{"compound": "N2S4O2", "space_group": "P-1", "method": "r2SCAN+rVV10", "volume [Å³ per atom]": 18.1}